Simulation summary

a-Al2O3 (7.2 OH/nm²), MoO2Cl2 adsorbed on a full inhibitor layer of (diethylamino)trimethylsilane (bound by SiMe3(NEt2) + H* → SiC3H9* + C4H11N; 2.7 per nm²), less one molecule per cell,, 1.11 nm² cell, gas at 10 Pa | transition-state theory on ωB97M-V//r2SCAN+rVV10 (remark: not checked against measurements; one patch of a glass that a learned potential made; the slab has a lower form; with estimated vibrations) | log10 θeq of the intact molecule at 400 °C, neglecting reactions -4.3
the gas-phase reaction Si(NHEt)(OMe)3 → SiH(OMe)3 + HN=CHMe | r2SCAN-D4//PBE0-D3(BJ) (remark: not checked against measurements) | reaction enthalpy at 298 K 165.4 kJ/mol
polar orthorhombic (Pca21) Hf0.5Zr0.5O2 with Al on 6.25% of the cation sites and compensating vacancies on 1.56% of the O sites, (111) film at +2% biaxial strain, one quasi-random Hf15Zr15Al2O63 cell, uniform polarization reversal with oxygen crossing the cation planes, through Pbcm | r²SCAN (remark: not checked against measurements) | polarization reversal barrier 167.8 meV per formula unit | energy of the switched state referenced to the as-built state, dopants staying on the same sites 12.6 meV per formula unit | spontaneous polarisation along c, taken as half the switched charge 81.2 μC cm⁻²
the gas-phase ligand exchange RuF5 + BH3 → RuHF4 + BH2F | r2SCAN-D4//ωB97X-D3(BJ) (remark: not checked against measurements) | enthalpy of reaction at 298 K -211.9 kJ/mol
α-cristobalite SiO2(101) with 4.9 Q³ silanols/nm², O atom (in a molecule with no bond to the surface; bonded to C; accepting 2 H bonds from O) of intact adsorbed butanal, coverage 0.61 per nm² | HSE06 ΔSCF on r2SCAN+rVV10 geometries (remark: not checked against measurements; at best metastable, as a reacted form is lower) | core-level O 1s binding-energy shift (relative to O bonded to C in gaseous butanal) 0.53 eV
subsurface interstitial O under the Si-terminated Mo3Si(110) surface, 1.5 O atoms/nm², most stable site up to 2.15 Å deep | rev-vdW-DF2 (remark: this method missed its lab check on pure metals) | absorption energy (μ_O = E(H2O) − E(H2), gas-phase references, exothermic negative) 2.10 eV | energy relative to adsorbed O 2.79 eV
post-reaction complex of the abstraction Ti(CH3)Cl3 + H → Ti(CH3)Cl2 + HCl in the gas phase, doublet | ωB97X-D3(BJ) | r_Ti–Cl (bond cleaved in the reaction) 2.53 angstrom | Ti-Cl MBO (bond broken on reaction) 0.42 | r_H–Cl (bond formed during the reaction) 1.31 angstrom | H–Cl Mayer BO (bond made in the reaction) 0.86
polar orthorhombic (Pca21) HfO2 with Sr on 9.38% of the cation sites and compensating vacancies on 4.69% of the O sites, stress-free, one quasi-random Hf29Sr3O61 cell, single domain, axis 1 the long one and 3 along the polarization as counted from fluorite | r2SCAN+rVV10 (remark: not checked against measurements; the polar phase is strongly distorted; uncertain, as one strain is very soft; functionals disagree widely) | piezoelectric strain coefficient d33 -2.0 pm/V
Lu,Ta-codoped polar orthorhombic HfO2 (Pca2₁) with 6.25% Lu and 6.25% Ta on the cation sites, stress-free, one quasi-random Hf28Lu2Ta2O64 cell, uniform polarization reversal with the polar and spacer layers swapping roles | r2SCAN+rVV10 (remark: not checked against measurements) | energy of the switched state referenced to the as-built state, dopants staying on the same sites -1.3 meV per formula unit | spontaneous polarisation along c, taken as half the switched charge 54.0 μC cm⁻²
isolated system of one neutral carbon atom and one neutral tungsten atom, lowest electronic state found, relative to the separate atoms | scalar-relativistic MP2 (remark: not checked against measurements; lacks spin-orbit coupling, which matters here) | potential energy of interaction with the atoms 1.4 Å apart -2.298 eV | potential energy of interaction with the atoms 1.5 Å apart -4.566 eV
polar orthorhombic (Pca21) ZrO2 with Y on 6.25% of the cation sites and compensating vacancies on 1.56% of the O sites, clamped to the polar phase's (111) plane at -2% biaxial strain, in its own lowest orientation, one quasi-random Zr30Y2O63 cell | HSE06 on r2SCAN+rVV10 geometries (remark: not checked against measurements) | highest occupied energy level vs. that of the ferroelectric Pca2_1 film, aligned on the anions 0.00 eV | CBO with respect to the polar Pca21 film, aligned at the anions -0.01 eV
isolated system of one neutral oxygen atom and one neutral sodium atom, lowest electronic state found, relative to the separate atoms | scalar-relativistic Hartree-Fock (remark: not checked against measurements) | potential energy of interaction with the atoms 1.3 Å apart 6.244 eV | potential energy of interaction with the atoms 1.4 Å apart 3.339 eV | potential energy of interaction with the atoms 1.5 Å apart 1.519 eV | potential energy of interaction with the atoms 1.6 Å apart 0.419 eV
(32-52) twin boundary in WC-type WC | LAK + Landauer transport (remark: the same calculation in r2SCAN missed its lab check on pure metals' clean boundaries) | specific resistance (resistance × area) 5.41 fΩ m² | mean probability of electron backscattering at the interface 52.8 % | Landauer conductance divided by cross-sectional area 0.09761 ×10¹⁵ S/m²
AlMe3 adsorbed on bare zinc-blende ZnS(110), coverage 0.82 per nm², intact | rev-vdW-DF2//r2SCAN+rVV10 (remark: the same calculation in r2SCAN+rVV10 missed its lab check) | E_ads (vs. ½ Al2Me6) -0.47 eV
TiN(001)/amorphous HfO2/TiN(001), model's 3 Hf atoms bonded to six O and one N in the amorphous HfO2 in a stack | PBEsol on r2SCAN geometries (remark: atoms' shifts narrowly missed their lab check; one small model of the interface; the stack has a lower, rebuilt form; the shift's zero is unsure by a few tenths of an eV; the frozen core made Hf's shifts 21% too large in test molecules) | average initial-state contribution to the Hf 4f binding-energy shift, measured from the mean line 3 to 5.5 Å into the amorphous HfO2 from the metal 0.18 eV | lowest initial-state Hf 4f chemical shift referenced to the mean peak position in amorphous HfO2 between 3 and 5.5 Å from the metal -0.06 eV | maximum initial-state Hf 4f core-level shift relative to the mean line in amorphous HfO2 3 to 5.5 Å from the metal 0.31 eV
the gas-phase reaction WF6(NH2Me) → WF6 + MeNH2 | a collision-limit estimate on CCSD(T)//PBE0-D3(BJ) (remark: not checked against measurements; at the collision or kT/h limit) | maximum possible log10 k∞ at 400 °C, k∞ in s⁻¹ 13.1
bare W(110), ordered monolayer of the phosphonic acid C12H27O3P (R-PO(OH)2 → RPO3H* + ½ H2, R = dodecyl) | BEEF-vdW on rev-vdW-DF2 geometries (remark: this kind of calculation missed its lab check) | most stable coverage by energy per molecule (among 3.54, 4.04 and 4.72) 4.72 molecules/nm²
NiCuSb2 in P-3m1, r2SCAN structure | LAK + Boltzmann transport with a constant mean free path (remark: the same calculation in r2SCAN missed its lab check; the mean Hall coefficient's sign depends on the scattering that is assumed) | ordinary RH (B ∥ a, B → 0, 295 K) 1.43 ×10⁻¹⁰ m³/C | 295 K low-field ordinary Hall coefficient (B along c, electrons negative, holes positive) 1.57 ×10⁻¹⁰ m³/C | ordinary RH at 295 K (low-field limit, directional average, negative if electron-like) 1.48 ×10⁻¹⁰ m³/C
V_O near the interface of orthorhombic Hf0.5Zr0.5O2 with its (100) face on amorphous SiO2, 5.0 Å into the amorphous SiO2 from interface 1, total charge 0, reaction: Si-Si + a free H atom → Si• + H-Si, or a bridge of H | r2SCAN+rVV10 (remark: one path at one site in one model; may include a change elsewhere in the stack; not checked against measurements) | Ea,rev 1.53 eV
SiGe in F-43m, struck Si lattice atom, bonded to 4 Ge, 144-atom cell at 0 K, kicked along [-1 -0.72 0.65], 11° from pointing at a bonded neighbour, on a line that passes 0.5 Å from the Ge atom 2.4 Å ahead | r2SCAN molecular dynamics | largest single-atom E_kin excluding the struck atom, following a recoil of 6.91 eV 3.3 eV | largest single-atom E_kin excluding the struck atom, following a recoil of 8.29 eV 4.1 eV | largest single-atom E_kin excluding the struck atom, following a recoil of 9.95 eV 5.0 eV | largest single-atom E_kin excluding the struck atom, following a recoil of 11.9 eV 6.1 eV | largest single-atom E_kin excluding the struck atom, following a recoil of 14.3 eV 7.5 eV | largest single-atom E_kin excluding the struck atom, following a recoil of 17.2 eV 9.3 eV
a-HfO2 (6.7 OH/nm²), C atom (bonded to 3 H and C; one of 3 alike) of intact adsorbed NEt3, coverage 0.84 per nm² | r2SCAN ΔSCF on r2SCAN+rVV10 geometries (remark: not checked against measurements; one small patch, and a learned potential made the glass) | core-level C 1s binding-energy shift (relative to C bonded to 3 H and C in gaseous NEt3) -0.74 eV | initial-state part of the C 1s shift (relative to C bonded to 3 H and C in gaseous NEt3) 0.37 eV | final-state (screening) part of the C 1s shift (relative to C bonded to 3 H and C in gaseous NEt3) -1.11 eV
MoOCl3/CH3OH thermal ALD process for Mo on Mo(110), doses: 10 Pa for 2 s then 100 Pa for 10 s, with 5 s purges | a mean-field microkinetic model on rev-vdW-DF2 (worse than guessing on published processes) (remark: this model missed its lab check; saturation is unsure, as dense layers rebuild the surface; by-products leave only because the model's crowding weakens their binding; unlimited, CVD-like growth from an endless supply of gas) | net Mo GPC at 400 °C 0.19 atoms/nm²
polar orthorhombic (Pca21) HfO2 with Pb on 6.25% of the cation sites and compensating vacancies on 3.12% of the O sites, stress-free, one quasi-random Hf30Pb2O62 cell, uniform polarization reversal with the polar and spacer layers swapping roles | r2SCAN+rVV10 | mean anion displacement relative to the cations 0.528 angstrom | effective anion charge averaged over the switching path -1.94 e
MeOH adsorbed on a free monolayer of MoS2, coverage 0.72 per nm², intact | r2SCAN+rVV10 | deformation energy of the substrate 0.00 eV | deformation energy of the adsorbate 0.00 eV | E_int between the deformed adsorbate and surface -0.24 eV | non-local van der Waals contribution to the adsorption energy -0.14 eV | change in vibrational zero-point energy (ZPE) due to adsorption 0.02 eV | largest harmonic wavenumber of the adsorbed species 3807 1/cm
Σ13 (320)[001] symmetric tilt grain boundary in rock-salt TaC | RPBE (remark: not checked against measurements) | specific grain boundary energy 1.973 J m-2
aqueous cleavage of the Si-O bond of Si(CH=CH2)(OH)2-OSiH3 (a cluster model of a low-k film or a silane's monolayer) by HF with H3O⁺, 3 further explicit waters, etchant at 1 mol/L, its parts already together, associative path | PBE0-D3(BJ)/SMD//B3LYP-D4 (remark: this method missed its lab check; in ωB97M-V/SMD it lies below a neighboring minimum, so is no barrier from that side) | Gibbs energy ΔG of the Si–O bond-breaking transition state TS3 at 25 °C referenced to infinitely separated reactants 45.4 kJ/mol
antipolar Pbca phase of HfO2 with 25% Sn substitution on the cation sublattice, stress-free, one quasi-random Hf24Sn8O64 cell | LDA (remark: not checked against measurements) | total energy difference with respect to the polar Pca2_1 polymorph -14.2 meV per formula unit
gas-phase reaction SiCl3(CH2CH2CH3) + HOSiH2OSiH2OH → SiCl2(CH2CH2CH3)(OSiH2OSiH2OH) + HCl, path: proton relay through the neighboring OH; second reactant: a molecular model of a pair of neighbouring silanols; surface modeled: silica | PBE0-D3(BJ)//ωB97X-D3(BJ) (remark: not checked against measurements; the direct proton transfer may be lower; part of the path wasn't followed, so the barrier may be higher) | activation enthalpy ΔH‡ at 298 K for the singlet pathway from isolated reactants 49.4 kJ/mol
amorphous In-Ga-Zn-O (In:Ga:Zn = 1:1:2), In atom (bonded to 6 O; 3.50 Å from the defect) at interstitial H (charge -1; as a hydroxyl; nearest metals Zn at 2.4 Å, Zn at 2.4 Å, Zn at 2.5 Å, Ga at 2.8 Å and In at 3.0 Å) | LAK on r2SCAN geometries (remark: such values missed their lab check, which had only other elements; a learned potential made the glass; it may ionize in a larger cell; metals trap two of the electrons, and in HSE06 such forms are almost never as stable as charge +1) | indium-115 quadrupolar coupling C_Q 251 MHz
zinc-blende InP, Mn_In defect, charge -1, 5 unpaired electrons, no free-carrier scattering, 1e20 defects/cm³ | r2SCAN + T-matrix and Boltzmann transport (remark: this method missed its lab check on dopants that give free carriers; leaves out scattering by the defect's spin or reorientation; the change in the bonds probably reaches beyond the atoms calculated) | lattice thermal conductivity at 300 K with defect scattering from the mass difference only 41.4 W/m-K
amorphous InGaZnO4 (cooled at 3 K/ps), Ga atom (with a share of the trapped electrons; neighbours O at 1.86, 1.91 and 1.93 Å; nearest metal In at 2.80 Å; 1.83 Å from the defect) at an O vacancy holding one H (charge -1; as H on metal; the missing O was bonded to 1 In, 1 Ga and 1 Zn; nearest metals In at 1.7 Å, Ga at 1.8 Å, Zn at 2.1 Å, Zn at 2.8 Å and Ga at 3.1 Å) | r2SCAN ΔSCF (remark: not checked against measurements; a learned potential made the glass; metals trap two of the electrons, and in HSE06 such forms are almost never as stable as charge +1; without the cell's charged background, about 0.2 eV higher per unit of positive charge) | Ga 2p XPS binding energy shift vs. the mean over Ga atoms in the defect-free film -0.36 eV
wurtzite AlN with 33.3% Gd on the cation sublattice, (0001) film at -1% biaxial strain, one quasi-random Al32Gd16N48 cell, lowest unconstrained path found for polarization reversal in 48 formula units | HSE06 on r2SCAN+rVV10 geometries (remark: 4f levels left out) | theoretical band gap Eg (at the transition state) 3.64 eV